Relaxed structures from a DFT study of Ga on Si's site at the C core of the 90° Shockley partial in SiC (F-43m)

They can include metastable forms and reference structures, such as a clean host or a free molecule. Learned potentials proposed many of the starting structures, and made any amorphous part.

The defect in the dipole's cell (C288GaSi287, charge -1), relaxed in r2SCAN:
576
Lattice="15.0888 -15.1411 0.0158 16.9147 15.1411 -0.0209 0 0 12.3218" pbc="T T T"
Si 17.459 -12.286 0.011
C 12.056 -10.413 0.011
Si 13.832 -9.78 0.01
C 13.826 -7.881 0.006
Si 15.608 -7.255 0.006
C 15.646 -5.363 0.005
C 20.928 -5.382 0.006
Si 22.702 -4.785 0.023
Si 6.601 -4.692 0.01
Si 17.432 -4.735 0.003
C 22.753 -2.902 0.025
C 27.847 -2.92 0.006
C 6.524 -2.8 0.005
C 17.537 -2.846 0.001
Si 2.874 -2.195 0.011
Si 14.033 -2.197 0.002
C 2.617 -0.308 0.032
C 14.291 -0.313 0.003
Si 0.81 0.322 0.003
Si 6.05 0.362 0.016
C 16.273 2.211 -0.002
Si 18.076 2.842 -0.006
Si 12.823 2.898 0
C 18.152 4.733 0.001
C 23.55 4.682 0.03
C 12.867 4.764 0.006
Si 25.359 5.347 0.014
Si 14.63 5.377 0.003
Si 19.952 5.353 0.005
C 9.341 7.241 -0.003
C 14.637 7.254 0.006
C 19.967 7.253 0.002
Si 11.105 7.852 0.02
Si 16.402 7.887 0
Si 21.759 7.887 0.007
C 11.082 9.713 0.048
C 16.364 9.773 -0.004
C 21.731 9.791 -0.004
Si 12.828 10.356 0.006
Si 18.128 10.409 -0.007
C 18.032 12.297 -0.016
Si 10.913 0.501 0.138
Si 23.533 2.744 0.075
Si 24.525 -2.319 0.172
C 25.057 -0.5 0.608
Si 8.813 0.506 1.166
C 26.599 -0.489 1.313
C 9.41 -2.727 1.448
C 13.056 -12.937 1.545
Si 14.811 -12.298 1.549
C 14.74 -10.406 1.548
C 20.032 -10.367 1.53
Si 16.504 -9.773 1.547
C 11.141 -7.865 1.546
C 16.492 -7.885 1.545
C 21.777 -7.883 1.538
Si 18.261 -7.252 1.544
Si 12.931 -7.247 1.547
C 18.292 -5.371 1.544
C 7.549 -5.289 1.547
C 12.971 -5.344 1.547
Si 20.066 -4.755 1.546
Si 9.367 -4.657 1.508
Si 14.773 -4.727 1.546
C 20.145 -2.874 1.54
C 14.879 -2.834 1.548
Si 16.695 -2.204 1.54
Si 11.338 -2.15 1.526
C 22.154 -0.395 1.491
C 16.932 -0.318 1.527
Si 18.757 0.31 1.499
Si 30.171 0.312 1.51
C 3.263 2.229 1.533
C 13.645 2.22 1.541
C 18.951 2.198 1.529
C 8.449 2.32 1.466
Ga 26.248 2.723 1.54
Si 15.423 2.849 1.541
Si 20.789 2.801 1.535
Si 4.983 2.904 1.516
Si 10.2 2.947 1.525
C 15.495 4.736 1.543
C 20.845 4.709 1.543
C 10.22 4.795 1.538
C 26.246 4.784 1.539
Si 6.697 5.402 1.507
Si 11.99 5.381 1.545
Si 17.276 5.367 1.541
C 17.291 7.258 1.541
C 22.668 7.254 1.549
Si 13.749 7.873 1.547
Si 19.073 7.89 1.54
C 13.715 9.747 1.548
C 19.041 9.787 1.536
Si 15.463 10.395 1.536
Si 20.822 10.431 1.535
C 15.372 12.277 1.523
Si 17.109 12.93 1.523
C 16.889 14.82 1.518
Si 11.12 -9.789 1.552
Si 23.548 -7.293 1.55
Si 7.547 -7.225 1.559
C 23.544 -5.447 1.559
Si 25.293 -4.835 1.626
C 3.825 -2.812 1.555
Si 21.919 -2.275 1.554
Si 26.967 -2.32 1.554
Si 5.61 -2.143 1.568
C 5.337 -0.255 1.613
C 11.755 -0.298 1.589
Si 3.48 0.344 1.563
Si 13.499 0.329 1.559
Si 22.66 5.325 1.567
C 11.99 7.242 1.557
C 25.265 -2.995 1.717
C 24.262 2.067 1.658
Si 23.898 0.233 1.861
C 9.091 -0.274 2.893
Si 8.6 -2.102 3.021
C 29.287 -0.344 3.013
Si 21.333 0.268 3.021
Si 27.411 0.278 2.977
Si 7.579 2.948 3.014
C 7.581 4.802 3.042
C 15.72 -12.927 3.088
Si 17.465 -12.287 3.092
C 12.053 -10.419 3.086
C 17.397 -10.402 3.086
Si 13.83 -9.784 3.086
Si 19.15 -9.761 3.081
C 8.437 -7.862 3.105
C 13.826 -7.885 3.085
C 19.133 -7.889 3.083
Si 15.607 -7.257 3.085
Si 20.896 -7.274 3.08
Si 10.236 -7.226 3.082
C 15.646 -5.366 3.084
C 20.904 -5.418 3.085
C 10.257 -5.294 3.071
Si 22.67 -4.846 3.092
Si 12.081 -4.701 3.086
Si 17.431 -4.736 3.083
Si 6.652 -4.634 3.094
C 22.674 -3.023 3.09
C 27.85 -2.906 3.102
C 12.165 -2.802 3.096
C 17.533 -2.849 3.081
C 6.646 -2.665 3.092
Si 2.866 -2.198 3.088
Si 14.023 -2.19 3.091
Si 19.324 -2.225 3.078
C 2.625 -0.307 3.087
C 14.294 -0.307 3.112
C 19.538 -0.338 3.058
Si 0.822 0.323 3.07
Si 10.863 0.348 3.091
Si 16.102 0.323 3.086
C 27.3 2.134 3.143
C 11.014 2.238 3.06
C 16.281 2.211 3.079
C 21.627 2.155 3.109
C 5.824 2.352 3.068
Si 18.083 2.84 3.075
Si 29.03 2.812 3.069
Si 12.789 2.855 3.076
C 12.846 4.735 3.084
C 18.158 4.734 3.079
C 23.546 4.682 3.128
Si 25.36 5.343 3.076
Si 9.343 5.4 3.074
Si 14.619 5.362 3.082
Si 19.958 5.356 3.083
C 14.629 7.243 3.085
C 9.339 7.252 3.083
C 19.977 7.264 3.08
Si 11.108 7.847 3.102
Si 16.397 7.882 3.081
Si 21.774 7.904 3.084
C 11.092 9.697 3.13
C 16.361 9.768 3.077
C 21.763 9.831 3.075
Si 12.828 10.36 3.094
Si 18.125 10.406 3.073
C 18.026 12.295 3.064
Si 14.467 12.917 3.056
Si 6.014 0.502 3.215
Si 23.511 2.748 3.181
Si 24.356 -2.346 3.269
C 23.84 -0.52 3.731
Si 8.106 0.512 4.25
C 22.299 -0.505 4.406
C 8.439 2.321 4.549
C 13.059 -12.937 4.628
Si 14.815 -12.301 4.63
C 14.738 -10.408 4.628
C 20.031 -10.364 4.63
Si 11.148 -9.785 4.624
Si 16.504 -9.774 4.627
C 11.14 -7.871 4.622
C 16.49 -7.887 4.626
C 21.779 -7.881 4.621
Si 18.259 -7.255 4.623
Si 23.548 -7.284 4.638
Si 7.543 -7.224 4.638
Si 12.934 -7.25 4.623
C 12.972 -5.351 4.622
C 18.288 -5.376 4.624
C 23.544 -5.431 4.645
C 7.547 -5.292 4.636
Si 20.061 -4.767 4.623
Si 9.364 -4.66 4.623
Si 14.775 -4.731 4.624
C 20.134 -2.895 4.621
C 3.808 -2.831 4.623
C 14.884 -2.841 4.624
C 9.402 -2.731 4.62
Si 21.906 -2.33 4.612
Si 26.958 -2.274 4.632
Si 16.697 -2.205 4.622
Si 5.574 -2.144 4.628
C 26.731 -0.394 4.55
C 16.935 -0.32 4.622
Si 3.418 0.335 4.646
Si 13.434 0.34 4.648
Si 18.738 0.314 4.605
Si 30.156 0.312 4.569
C 3.257 2.229 4.621
C 13.634 2.221 4.621
C 18.936 2.204 4.622
Si 15.421 2.846 4.618
Si 20.763 2.818 4.626
Si 26.356 2.797 4.628
Si 4.979 2.91 4.62
Si 10.194 2.902 4.598
C 15.492 4.734 4.622
C 20.837 4.72 4.629
C 26.28 4.711 4.619
C 10.216 4.767 4.609
Si 22.651 5.338 4.646
Si 6.699 5.4 4.593
Si 11.984 5.37 4.626
Si 17.275 5.364 4.62
C 11.988 7.234 4.638
C 17.289 7.255 4.62
C 22.664 7.261 4.631
Si 13.748 7.867 4.627
Si 19.071 7.885 4.62
C 13.717 9.74 4.627
C 19.037 9.78 4.613
Si 15.463 10.396 4.616
Si 20.816 10.422 4.614
C 15.371 12.283 4.603
Si 17.11 12.932 4.602
C 16.893 14.823 4.585
Si 25.301 -4.828 4.684
C 25.277 -2.98 4.74
Si 11.294 -2.153 4.651
C 5.163 -0.281 4.682
C 11.574 -0.268 4.695
C 24.558 2.139 4.738
Si 24.987 0.259 4.947
C 7.825 -0.282 5.96
Si 21.513 0.26 6.048
Si 8.319 -2.136 6.093
C 19.631 -0.339 6.104
C 29.361 -0.341 6.125
Si 27.563 0.264 6.079
C 21.686 2.157 6.139
C 5.876 2.257 6.144
Si 7.589 2.935 6.101
C 7.58 4.79 6.128
Si 9.345 5.387 6.148
C 18.032 12.297 6.146
Si 14.47 12.908 6.142
C 15.718 -12.926 6.172
Si 17.462 -12.285 6.173
C 12.055 -10.415 6.17
C 17.398 -10.397 6.168
Si 13.836 -9.781 6.169
Si 19.149 -9.743 6.163
C 8.442 -7.879 6.177
C 13.824 -7.883 6.167
C 19.138 -7.869 6.164
Si 15.607 -7.255 6.166
Si 20.907 -7.255 6.162
Si 10.241 -7.242 6.163
C 15.645 -5.364 6.166
C 20.928 -5.382 6.167
C 10.271 -5.326 6.151
Si 22.701 -4.786 6.183
Si 6.6 -4.691 6.173
Si 12.089 -4.716 6.162
Si 17.432 -4.735 6.164
C 22.753 -2.903 6.185
C 27.846 -2.921 6.168
C 6.524 -2.8 6.168
C 12.194 -2.823 6.161
C 17.538 -2.846 6.162
Si 2.874 -2.195 6.172
Si 14.032 -2.198 6.164
Si 19.337 -2.221 6.153
C 2.618 -0.308 6.193
C 14.291 -0.314 6.165
Si 0.812 0.322 6.165
Si 16.09 0.323 6.153
Si 6.05 0.362 6.177
C 16.272 2.211 6.161
C 27.268 2.157 6.175
C 11.07 2.346 6.154
Si 18.074 2.842 6.158
Si 23.549 2.753 6.222
Si 29.045 2.825 6.152
Si 12.823 2.898 6.161
C 18.152 4.733 6.163
C 23.549 4.682 6.189
C 12.867 4.764 6.167
Si 25.355 5.328 6.16
Si 14.63 5.377 6.164
Si 19.951 5.354 6.166
C 9.341 7.24 6.158
C 14.637 7.254 6.167
C 19.966 7.254 6.164
Si 11.105 7.851 6.181
Si 16.401 7.887 6.161
Si 21.757 7.887 6.167
C 11.082 9.712 6.209
C 16.364 9.773 6.157
C 21.731 9.791 6.157
Si 12.828 10.354 6.166
Si 18.128 10.409 6.153
Si 24.524 -2.324 6.331
Si 10.913 0.501 6.299
C 25.055 -0.503 6.767
Si 8.813 0.506 7.326
C 26.591 -0.498 7.475
C 9.409 -2.73 7.609
C 8.449 2.32 7.627
C 13.058 -12.936 7.706
Si 14.817 -12.297 7.71
C 14.741 -10.406 7.709
C 20.033 -10.366 7.691
Si 11.131 -9.807 7.712
Si 16.506 -9.772 7.708
C 11.131 -7.886 7.707
C 16.492 -7.884 7.706
C 21.777 -7.882 7.699
Si 12.929 -7.256 7.708
Si 18.262 -7.251 7.705
Si 23.548 -7.293 7.711
Si 7.546 -7.232 7.72
C 12.966 -5.352 7.708
C 18.293 -5.369 7.705
C 23.543 -5.447 7.72
C 7.549 -5.294 7.708
Si 20.068 -4.753 7.707
Si 9.367 -4.661 7.669
Si 14.771 -4.73 7.707
C 20.15 -2.87 7.701
C 3.825 -2.812 7.716
C 14.878 -2.837 7.709
Si 21.926 -2.272 7.715
Si 26.966 -2.33 7.715
Si 11.337 -2.151 7.687
Si 16.696 -2.205 7.701
Si 5.609 -2.142 7.729
C 22.171 -0.383 7.651
C 16.933 -0.318 7.688
Si 3.482 0.344 7.724
Si 13.498 0.328 7.72
Si 18.76 0.311 7.66
Si 30.172 0.312 7.671
C 3.267 2.229 7.693
C 13.644 2.22 7.702
C 18.957 2.199 7.69
Si 26.275 2.725 7.71
Si 15.421 2.85 7.702
Si 20.796 2.803 7.695
Si 4.986 2.904 7.677
Si 10.2 2.947 7.686
C 15.494 4.736 7.704
C 20.846 4.709 7.704
C 26.244 4.668 7.699
C 10.22 4.795 7.699
Si 22.658 5.326 7.729
Si 6.698 5.402 7.668
Si 11.99 5.381 7.706
Si 17.275 5.368 7.702
C 11.99 7.242 7.718
C 17.29 7.259 7.702
C 22.667 7.253 7.71
Si 13.749 7.872 7.708
Si 19.072 7.891 7.702
C 13.715 9.747 7.709
C 19.041 9.787 7.697
Si 15.463 10.395 7.697
Si 20.821 10.431 7.696
C 15.371 12.279 7.684
Si 17.109 12.931 7.684
C 16.889 14.821 7.679
Si 25.293 -4.838 7.787
C 5.338 -0.255 7.774
C 11.755 -0.299 7.75
C 24.383 2.107 7.818
C 25.263 -2.997 7.877
Si 23.922 0.233 8.031
C 9.091 -0.275 9.053
Si 27.398 0.265 9.123
C 15.725 -12.926 9.246
C 12.052 -10.423 9.249
C 17.398 -10.402 9.247
Si 13.834 -9.785 9.249
Si 19.151 -9.76 9.242
C 13.824 -7.887 9.247
C 19.133 -7.888 9.243
Si 15.607 -7.257 9.246
Si 20.896 -7.274 9.241
Si 10.236 -7.233 9.246
C 15.646 -5.366 9.245
C 20.905 -5.417 9.246
C 10.257 -5.3 9.231
Si 12.08 -4.704 9.248
Si 17.432 -4.736 9.244
C 17.535 -2.848 9.241
Si 2.867 -2.198 9.249
Si 19.326 -2.223 9.239
Si 8.6 -2.102 9.182
C 2.626 -0.307 9.247
C 19.545 -0.336 9.218
C 29.28 -0.338 9.171
Si 0.824 0.323 9.23
Si 16.102 0.323 9.247
Si 21.341 0.269 9.181
C 11.014 2.238 9.221
C 16.28 2.211 9.238
C 27.244 2.162 9.211
C 5.825 2.353 9.229
Si 18.083 2.84 9.234
Si 29.035 2.814 9.221
Si 7.579 2.948 9.175
Si 12.788 2.855 9.237
C 12.846 4.735 9.245
C 18.158 4.735 9.239
C 7.581 4.802 9.203
Si 9.343 5.4 9.235
Si 14.619 5.363 9.243
Si 19.958 5.357 9.244
C 14.629 7.243 9.246
C 9.339 7.252 9.244
C 19.976 7.264 9.24
Si 16.397 7.882 9.242
Si 21.773 7.904 9.246
C 16.361 9.768 9.237
C 21.762 9.83 9.236
Si 18.125 10.406 9.234
C 18.027 12.295 9.224
Si 14.465 12.917 9.217
Si 17.469 -12.286 9.251
C 8.442 -7.881 9.257
Si 22.671 -4.845 9.253
Si 6.652 -4.634 9.253
C 22.676 -3.021 9.251
C 27.85 -2.908 9.262
C 12.164 -2.804 9.257
C 6.645 -2.665 9.251
Si 14.023 -2.191 9.252
C 14.294 -0.308 9.272
Si 10.863 0.347 9.252
C 21.655 2.156 9.258
C 23.547 4.681 9.29
Si 25.356 5.324 9.252
Si 11.108 7.847 9.263
C 11.092 9.697 9.291
Si 12.828 10.357 9.255
Si 24.358 -2.347 9.431
Si 6.014 0.502 9.376
Si 23.539 2.755 9.353
C 23.844 -0.515 9.896
Si 8.106 0.511 10.411
C 22.302 -0.503 10.567
C 26.731 -0.395 10.7
Si 30.157 0.311 10.73
C 8.439 2.321 10.71
C 16.894 14.822 10.743
C 13.062 -12.938 10.772
Si 14.817 -12.301 10.783
C 14.739 -10.408 10.789
C 20.031 -10.363 10.791
Si 11.149 -9.785 10.794
Si 16.504 -9.774 10.788
C 11.141 -7.871 10.784
C 16.491 -7.887 10.787
C 21.779 -7.881 10.782
Si 18.259 -7.255 10.784
Si 23.548 -7.284 10.799
Si 7.543 -7.224 10.796
Si 12.934 -7.25 10.787
C 12.972 -5.351 10.783
C 18.288 -5.376 10.785
C 23.544 -5.431 10.806
C 7.547 -5.292 10.79
Si 20.062 -4.767 10.784
Si 25.301 -4.827 10.846
Si 9.364 -4.661 10.783
Si 14.775 -4.73 10.785
C 20.135 -2.894 10.782
C 3.808 -2.831 10.784
C 14.884 -2.841 10.785
C 9.402 -2.731 10.779
Si 21.908 -2.329 10.774
Si 26.958 -2.274 10.791
Si 11.294 -2.153 10.812
Si 16.697 -2.205 10.782
Si 5.574 -2.144 10.789
C 5.163 -0.281 10.842
C 16.935 -0.32 10.781
Si 3.418 0.335 10.807
Si 13.434 0.34 10.808
Si 18.739 0.314 10.764
C 3.257 2.229 10.782
C 13.634 2.221 10.782
C 18.939 2.204 10.775
Si 15.421 2.846 10.778
Si 20.768 2.817 10.781
Si 26.358 2.797 10.8
Si 4.979 2.91 10.781
Si 10.194 2.902 10.759
C 15.492 4.734 10.782
C 20.838 4.72 10.787
C 26.281 4.711 10.785
C 10.216 4.767 10.77
Si 22.652 5.337 10.814
Si 6.699 5.4 10.754
Si 11.984 5.37 10.787
Si 17.275 5.364 10.78
C 11.988 7.234 10.8
C 17.289 7.255 10.781
C 22.664 7.26 10.79
Si 13.748 7.867 10.788
Si 19.071 7.885 10.781
C 13.717 9.739 10.789
C 19.037 9.78 10.774
Si 15.463 10.396 10.776
Si 20.816 10.422 10.774
C 15.372 12.282 10.761
Si 17.11 12.931 10.762
C 25.277 -2.98 10.902
C 11.573 -0.268 10.855
C 24.56 2.14 10.906
Si 24.992 0.261 11.119
C 7.825 -0.282 12.121
Si 21.506 0.26 12.212
Si 27.575 0.268 12.226
C 27.332 2.126 12.239
C 15.714 -12.927 12.33
C 17.397 -10.397 12.329
Si 19.148 -9.743 12.324
C 8.438 -7.859 12.328
C 19.138 -7.87 12.324
Si 20.907 -7.254 12.323
Si 10.241 -7.235 12.326
C 10.273 -5.32 12.31
Si 12.091 -4.713 12.323
C 12.195 -2.82 12.322
Si 19.335 -2.222 12.314
Si 8.319 -2.136 12.254
C 19.626 -0.34 12.263
C 29.369 -0.348 12.283
Si 16.091 0.323 12.313
C 21.668 2.156 12.291
C 5.875 2.257 12.305
C 11.071 2.346 12.314
Si 29.047 2.821 12.302
Si 7.588 2.934 12.263
C 7.58 4.79 12.289
Si 9.345 5.387 12.309
Si 14.472 12.907 12.303
